Task: estimate the HSE12s result for a neutral H interstitial in RbLiPdF6 in P312 (27-atom cell).
Answer: calculated width of the largest electronic gap close to EF 3.642 eV, calculated ε(lowest unoccupied) − ε(highest occupied) 3.642 eV, cell spin magnetic moment 1 Bohr magnetons and max. atomic spin moment ms 0.676 Bohr magnetons

Task: estimate the r2SCAN result for V_Y× in YZnRhGe₂ in #119 (supercell size: 25 atoms).
Answer: density of electronic states g(E) within roughly 0.4 eV on either side of the Fermi level 0.486 states/eV per atom

Q: What does PBEsol give for a film with its surfaces parallel to the (100) planes of ScFeSi (film thickness ~10 Å, plane indexed on the ordered lattice, Ni replacing the outermost Fe atoms)?
A: The magnetization M is 0.08 Bohr magnetons per atom.

Task: estimate the r2SCAN+D3(BJ) result for Zr₂Sn₃S₇Se₃ in #8.
Answer: formation energy per atom -1.03 eV per atom

Q: What does r2SCAN give for the (101̄0) surface plane of La₃Pd₂CuIn₃ in #189 (6.6 Å thick)?
A: The density of electronic states g(E) within roughly 0.2 eV on either side of the Fermi level is 0.731 states/eV per atom.

Task: estimate the r2SCAN result for Pt_Ni in nickel monoaluminide in #141 (1-in-18 replacement).
Answer: cell length a 3.485 Å, lattice parameter c 7.931 Å, mean dopant-site bond length (CN = 12) 2.628 Å and ΔV_atom/V_atom 1.373 %

Q: What does HSE06 give for the (112̄0) surface plane of RbKCd₂As₂ in #164 (6.8 Å thick)?
A: The electron affinity (EA) is 3.21 eV.

Q: What does PBEsol give for the (110) surface plane of Ti₃MoPt in #63 (8.5 Å thick)?
A: The surface energy is 2.54 J m-2.

Task: estimate the r2SCAN+rVV10 result for the (010) surface plane of TaIr₅ in #65 (5.8 Å thick) (remark: doubtful: it includes the strain energy of another functional's geometry).
Answer: surface energy 3.15 J m-2

Q: What does HSE06 give for Y₂ZrSb₃ in #139?
A: The calculated VBM–CBM gap is 0.00 eV.

Q: What does r2SCAN give for Lu₃Ru₂Ge₃ in #63?
A: The formation energy per atom is -0.83 eV per atom.

Q: What does PBEsol give for RhPdZnGa in #99?
A: The incompressibility is 187 GPa.

Q: What does PET-OMat-S (machine-learned potential) give for Fe_Rh in RhInBi in #216 (1-in-8 replacement)?
A: The energy of substitution is 1.55 eV.

Task: estimate the HSE06 result for the (112̄0) surface plane of Mg₂CdZnTe₄ in #160 (4.5 Å thick).
Answer: electron affinity (EA) 2.91 eV

Q: What does HSE12s give for LaAuSTe in #166 (remark: doubtful)?
A: The calculated minimum direct band gap is 0.339 eV.

Task: estimate the Stillinger-Weber (force field) result for CdHg4S2Se3 in Cm.
Answer: Hill-averaged shear modulus GH 23.27 GPa, Young's modulus (Voigt–Reuss–Hill average) 61.43 GPa, highest zone-center phonon frequency of the computed cell 354.1 cm⁻¹, ΔH_mix relative to Cd₅S₂Se₃ (Cm) and Hg₅S₂Se₃ (Cm) 2.323 meV atom⁻¹, ν (Hill average) 0.320 and longitudinal sound velocity vl (polycrystalline) 3.418 km/s

Task: estimate the PBEsol+SOC result for Ta_W (site 1 of 2) in Mn₃WO₆ in #148 (1-in-4 replacement) (remark: not the ground state).
Answer: cell spin magnetic moment 58.96 Bohr magnetons, max. atomic spin moment ms 4.342 Bohr magnetons and maximum absolute local orbital moment 0.037 Bohr magnetons

Task: estimate the HSE06 result for RaNaAgSiS₄ in #5 (remark: doubtful: it includes the strain energy of another functional's geometry).
Answer: ΔH_mix relative to RaAg₂SiS₄ (I222) and RaNa₂SiS₄ (I222) -5.663 meV atom⁻¹

Q: What does PET-OMat-S (machine-learned potential) give for Ta₂PtAl₃ in #194?
A: The Hill-averaged shear modulus GH is 100.1 GPa, the Young's modulus (Voigt–Reuss–Hill average) is 251.9 GPa, the elastic modulus C11 is 300.7 GPa, the elastic modulus C12 is 87.87 GPa, the elastic modulus C13 is 116.2 GPa and the elastic modulus C33 is 325.3 GPa.

Q: What does BEEF-vdW give for the (001) surface of Ca2WO5 in C2 (21.5 Å film) (remark: doubtful: it includes the strain energy of another functional's geometry)?
A: The surface energy is 0.68 J m-2.

Q: What does PBEsol give for K₂BeO₂ in #14?
A: The calculated minimum direct band gap is 3.225 eV.

Q: What does PBEsol give for V_Mn× in Ca₂MnSnSe₄ in #10 (32-atom supercell, referenced to the pure elements)?
A: The defect formation enthalpy ΔHf is 0.82 eV.

Task: estimate the HSE06 result for Ni substituting for Fe in RbFeS2 in Immm (1 in 8).
Answer: calculated width of the largest electronic gap close to EF 1.632 eV, calculated ε(lowest unoccupied) − ε(highest occupied) 1.632 eV, cell spin magnetic moment 2 Bohr magnetons and max. atomic spin moment ms 3.636 Bohr magnetons

Q: What does PBE0@PBE give for the (110) surface plane of cesium hexafluoroplatinate(IV) in #225 (6.3 Å thick)?
A: The ionization potential (IP) is 8.46 eV.

Q: What does HSE06 give for a film with its surfaces parallel to the (112̄0) planes of LaAuGe (film thickness ~9 Å, plane indexed on the ordered lattice, Ag replacing the outermost Au atoms)?
A: The calculated VBM–CBM gap is 0.00 eV.

Q: What does rMS-RPBEl give for the (110) surface plane of Au₄Ag in #12 (3.4 Å thick) (remark: doubtful: it includes the strain energy of another functional's geometry)?
A: The surface energy is 1.03 J m-2.

Task: estimate the r2SCAN result for V_Ge× in GaGe₂Sb in #122 (supercell size: 32 atoms).
Answer: density of electronic states g(E) within roughly 0.4 eV on either side of the Fermi level 0.066 states/eV per atom

Q: What does TASK give for the (100) surface plane of TiCo₃ in #139 (5.3 Å thick) (remark: doubtful)?
A: The calculated VBM–CBM gap is 0.00 eV.

Task: estimate the PBEsol result for a (110) film of Rb2TeO2F4 (about 10 Å thick ({10-10} on the underlying hexagonal axes), with K for the outermost Rb).
Answer: ionization potential (IP) 6.18 eV

Task: estimate the HSE06 result for BaO₆Cl₂ in #43.
Answer: cell length a 11.89 Å, b-axis length 13.41 Å and lattice parameter c 7.824 Å

Q: What does r2SCAN give for V_Nb× (site 3 of 3) in Hf₃TaNb₃C₇ in #8 (42-atom supercell, referenced to the pure elements)?
A: The defect formation enthalpy ΔHf is 7.30 eV.

Task: estimate the PBEsol result for Pb₃S₂Se in #71.
Answer: calculated VBM–CBM gap 0.16 eV